First-principles data

Y6NiAl2 (P-62m)
functional: r²SCAN
ρλ along the worst axis: 65.8 ×10⁻¹⁶ Ω m²
spin polarization of the current: 9 %

Ca2YVO6 (P2_1/c)
functional: r²SCAN
stiffness coefficient c11: 247 GPa
stiffness coefficient c12: 129 GPa
stiffness coefficient c13: 90.5 GPa
stiffness coefficient c22: 277 GPa
stiffness coefficient c23: 87.8 GPa
stiffness coefficient c33: 282 GPa

SrNbAsO6 (P312)
functional: r²SCAN
K0: 110 GPa

LaRu2Sn2 (I4/mmm)
functional: r²SCAN
stiffness coefficient c11: 159 GPa
stiffness coefficient c12: 102 GPa
stiffness coefficient c13: 77.0 GPa
stiffness coefficient c33: 164 GPa
stiffness coefficient c44: 34.1 GPa
stiffness coefficient c66: 60.4 GPa

LaTeF (P6_3/mmc)
functional: r²SCAN
G: 40.0 GPa
E: 101 GPa
Poisson's ratio: 0.27
mass density: 6.49 g/cm3
bulk modulus under hydrostatic loading: 72.1 GPa
universal anisotropy factor AU: 0.09

ZrNi6Ga6 (Immm)
functional: r²SCAN
number of electrons in occupied 4p states per Ga atom: 2.3
Ga 4p-band center vs. EF (occupied states): -4.02 eV

SnVF4 (C2/c)
functional: r2SCAN+U
band gap pressure coefficient: 10.1 meV/GPa
computed band gap volume deformation potential: -0.58 eV
computed volume deformation potential of the minimum direct band gap: -0.82 eV
volume scaling exponent of the magnetic moment: 0.04
bulk modulus under hydrostatic loading: 57.8 GPa

Ag2InSiTe4 (Fmm2)
functional: r2SCAN+rVV10
stiffness coefficient c44: 15.2 GPa
stiffness coefficient c55: 18.7 GPa
stiffness coefficient c66: 9.7 GPa

Ta2NbRu3 (Pmma)
functional: r²SCAN
G: 79.6 GPa
E: 217 GPa
Poisson's ratio: 0.36
mass density: 13.3 g/cm3
bulk modulus under hydrostatic loading: 262 GPa
universal anisotropy factor AU: 0.51

RhTi3Te6 (R-3)
functional: r²SCAN
stiffness coefficient c11: 104 GPa
stiffness coefficient c12: 29.7 GPa
stiffness coefficient c13: 39.1 GPa
stiffness coefficient c33: 97.1 GPa
stiffness coefficient c44: 48.4 GPa
stiffness coefficient c14: -1.0 GPa

Hf3Ti3CoTe2 (P-62m)
functional: r²SCAN
number of electrons in occupied 5s states per Te atom: 1.6
Te 5s-band center vs. EF (occupied states): -13.36 eV
number of electrons in occupied 5p states per Te atom: 4.3
Te 5p-band center vs. EF (occupied states): -5.27 eV

Nb2V3Ga (R-3m)
functional: r²SCAN
remark: metallic, and in good metals electrons carry most of the heat
bulk/shear modulus ratio: 2.68
longitudinal sound velocity vL: 6.08 km s⁻¹
transverse sound velocity: 3.04 km s⁻¹
average acoustic velocity: 3.41 km s⁻¹
Debye temperature: 411 K
minimum lattice thermal conductivity: 1.1 W/mK